Crystal, Symmetry, System, Theory, Remark, Result
RuAl, Pm-3m, "free-standing 1.9 nm thick (110) film, 9 atomic layers, 300 K, current along [1-10]", r²SCAN, "not checked against measurements; magnetic here, unlike the bulk, perhaps spuriously; functionals differ widely on its moments", ballistic conductance per width (Fermi level shifted by -0.2 eV) 24.8 G₀/nm; ballistic conductance per width (Fermi level shifted by -0.1 eV) 23.8 G₀/nm; ballistic conductance per width (Fermi level shifted by +0.1 eV) 20.9 G₀/nm; ballistic conductance per width (Fermi level shifted by +0.2 eV) 17.7 G₀/nm
MoSi2 (moly disilicide), I4/mmm, "freestanding 0.68-nm-thick (110)-oriented thin film, thickness: 3 atomic layers, top-side adsorbate: ordered O at 5.6 atoms/nm², temperature: 300 K, transport direction: [1-10]", RPBE on rescaled r2SCAN geometries, not checked against measurements, ballistic conductance per width 3.60 G₀/nm; ballistic conductance per cross-sectional area 0.407 ×10¹⁵ S/m²; ratio to the bulk's ballistic conductance per area 3.51; ratio to the bulk's conductivity (at the same constant relaxation time) 2.19; ratio to the clean film's ballistic conductance (along the same crystal direction) 0.645
Rh (elemental rhodium), Fm-3m, "freestanding 0.67-nm-thick (110)-oriented thin film, thickness: 5 atomic layers, top-side adsorbate: ordered F at 9.8 atoms/nm², temperature: 300 K, transport direction: [1-10]", RPBE on rescaled r2SCAN geometries, not checked against measurements; functionals differ widely on its moments, ballistic conductance per width (Fermi level shifted by -0.2 eV) 11.4 G₀/nm; ballistic conductance per width (Fermi level shifted by -0.1 eV) 12.3 G₀/nm; ballistic conductance per width (Fermi level shifted by +0.1 eV) 13.2 G₀/nm; ballistic conductance per width (Fermi level shifted by +0.2 eV) 12.7 G₀/nm
TiSi2 (titanium disilicide), Fddd, "freestanding 1.24-nm-thick (111)-oriented thin film, a < b < c, 20 atomic layers thick, both surfaces Si-terminated, cut 0.28 Å above the next Si plane, T = 300 K, transport along [10-1]", RPBE on rescaled r2SCAN geometries, not checked against measurements; partly reconstructed from the ideal cut, ballistic conductance per width 6.12 G₀/nm; ballistic conductance per cross-sectional area 0.378 ×10¹⁵ S/m²; ratio to the bulk's ballistic conductance per area 0.657; ratio to the bulk's conductivity (at the same constant relaxation time) 0.337